DFT results

Task: estimate the r²SCAN result for In1 Si1 Te3 in P-31m.
Answer: magnetic moment per atom 0.00 μB per atom

Q: What does r2SCAN+rVV10 give for Zr4Zn2N (zirconium zinc nitride) in Fd-3m?
A: The magnetic moment per atom is 0.00 μB per atom.

Q: What does r²SCAN give for A15 niobium?
A: The magnetic moment per atom is 0.00 μB per atom.

Q: What does r²SCAN give for Ni3O4 (nickel oxide) in Cmmm?
A: The magnetic moment per atom is 0.00 μB per atom.

Task: estimate the r2SCAN+U result for O48 Sc7 Sr16 W8 Zr1 in P1 (remark: the magnetic order is undecided).
Answer: magnetic moment per atom 0.06 μB per atom

Task: estimate the r²SCAN result for ordered NiSn0.25Ge0.75 in P2_1/m.
Answer: magnetic moment per atom 0.00 μB per atom

Task: estimate the r2SCAN+rVV10 result for LaZnGa intermetallic in P6_3/mmc.
Answer: magnetic moment per atom 0.00 μB per atom

Task: estimate the HSE06 result for Ag3 Sb1 Se4 in Pmn2_1.
Answer: magnetic moment per atom 0.00 μB per atom

Task: estimate the r²SCAN result for PdBe2 intermetallic in Fd-3m.
Answer: magnetic moment per atom 0.00 μB per atom

Task: estimate the HSE06 result for beta-strontium orthosilicate in P2_1/c.
Answer: magnetic moment per atom 0.00 μB per atom

Task: estimate the r2SCAN+rVV10 result for Bi24IrTe23Se24 in Cm.
Answer: magnetic moment per atom 0.00 μB per atom

Q: What does r²SCAN give for Ca2Ag12Al5 intermetallic in R-3m?
A: The magnetic moment per atom is 0.00 μB per atom.

Q: What does r²SCAN give for spinel silver molybdate?
A: The magnetic moment per atom is 0.00 μB per atom.

Task: estimate the r2SCAN+rVV10 result for double perovskite Ba2HoSbO6 (remark: 4f moments left out).
Answer: magnetic moment per atom 0.00 μB per atom

Task: estimate the r²SCAN result for Zr2TaRu5B2 (zirconium tantalum ruthenium boride) in P4/mbm.
Answer: magnetic moment per atom 0.00 μB per atom

Q: What does r²SCAN give for SrY2F8 in C2/m?
A: The magnetic moment per atom is 0.00 μB per atom.

Task: estimate the r2SCAN+D4 result for Cd(C4H4N2)(SCN)2 in C2/m.
Answer: magnetic moment per atom 0.00 μB per atom

Task: estimate the HSE06 result for Ca3MoO6 (calcium molybdenum oxide) in P2_1/c.
Answer: magnetic moment per atom 0.00 μB per atom

Task: estimate the r2SCAN+rVV10 result for Sc3GeS2 in Immm.
Answer: magnetic moment per atom 0.00 μB per atom

Q: What does r²SCAN give for RhCuBe2 intermetallic in P4/mmm?
A: The magnetic moment per atom is 0.00 μB per atom.

Q: What does r2SCAN+rVV10 give for Sc2PbP (scandium lead phosphide) in R-3m?
A: The magnetic moment per atom is 0.00 μB per atom.

Task: estimate the r²SCAN result for sulvanite copper niobium selenide.
Answer: magnetic moment per atom 0.00 μB per atom

Q: What does r²SCAN give for PrPdZn intermetallic in P-62m (remark: 4f moments left out)?
A: The magnetic moment per atom is 0.00 μB per atom.

Task: estimate the r2SCAN+rVV10 result for LiEu2Zn intermetallic in P4/mmm.
Answer: magnetic moment per atom 0.00 μB per atom

Task: estimate the r²SCAN result for BaCu2Ga2 intermetallic in C2/m.
Answer: magnetic moment per atom 0.00 μB per atom

Q: What does HSE06+D3 give for K2SrSnSe4 in I-42m?
A: The magnetic moment per atom is 0.00 μB per atom.

Q: What does r²SCAN give for luzonite Ga3AlAs4 in P-43m?
A: The magnetic moment per atom is 0.00 μB per atom.

Task: estimate the r2SCAN+rVV10 result for potassium sodium hexafluorosilicate in Pnma.
Answer: magnetic moment per atom 0.00 μB per atom

Q: What does r²SCAN give for Ta2Nb intermetallic in P-3m1?
A: The magnetic moment per atom is 0.00 μB per atom.

Q: What does r2SCAN+rVV10 give for Ca2LaZn intermetallic in I4/mmm?
A: The magnetic moment per atom is 0.00 μB per atom.

Task: estimate the PBEsol result for Ta4MoAs4 (tantalum molybdenum arsenide) in I4/m.
Answer: magnetic moment per atom 0.00 μB per atom

Q: What does PBEsol give for Zr5Sb4 in P63/mcm?
A: The magnetic moment per atom is 0.00 μB per atom.